First-principles data

LiBe2GaSe4 [No. 82]; a fit to the RPA's screening (on r2SCAN's bands); screening wavenumber: 1.22 Å⁻¹